First-principles data

crystal & space group & system & functional & remark & energy stored in the relaxed damage [eV] \\
\hline
AlAs & F-43m & recoiling Al atom, bonded to 4 As, 144-atom cell at 0 K, kicked along [0.34 0.92 -1], 49° from pointing at a bonded neighbour, on a line that passes 1.0 Å from the Al atom 3.9 Å ahead, one trajectory after a recoil of 9.95 eV & HSE06 on r²SCAN geometries & not checked against measurements & 5.48 \\